Computed values

Zr5Sn4 (P63/mcm, No. 193), Pb_{Sn} (8-fold site), 6.25% Pb / DFT-r2SCAN / lattice constant a: 8.822 Å / lattice constant c: 5.982 Å / mean distance from the doped site to its 8 nearest neighbours: 2.934 Å / change in volume per atom: 0.345 %
Pt2Al3 (P-3m1), In substituting for Al (6-fold site), 1 in 27 / DFT-r2SCAN / density of states within about 0.4 eV of the Fermi level: 0.183 states/eV per atom
Mg2CdZnSe4 (I-42m), (100) surface, 8.9 Å film / HISS / electron affinity: 5.38 eV
HfTi3CrC5 (R3m, No. 160), V_{C}^0 (site 5 of 5), 40-atom cell, from the pure elements / DFT-r2SCAN (remark: doubtful: the cells may be in different spin or electronic states, so their differences needn't come from the stated change) / defect formation energy: -1.12 eV
FeCo2Ni (R3m) / WC / density of states within about 0.4 eV of the Fermi level: 1.165 states/eV per atom / spin polarisation near the Fermi level: -40.64 % / largest spin moment on one atom: 2.334 μB
(010)-oriented InAl2AsSb2 surface (Imm2, No. 44), 12.9 Å film / PBEsol+SOC (remark: doubtful: it includes the strain energy of another functional's geometry) / surface energy: 0.62 J/m2
Zr12AlIn5N6 (P-62m, No. 189) / DFT-HSE06 (remark: doubtful: it includes the strain energy of another functional's geometry) / energy of mixing from Zr2InN and Zr2AlN in the P63/mmc structure: 4.023 meV/atom
Ba2AgZn7 (P-4m2, No. 115) / DFT-r2SCAN (remark: doubtful: the k-mesh, or the interpolation on it, may be too coarse) / lattice constant a: 4.533 Å / lattice constant c: 10.82 Å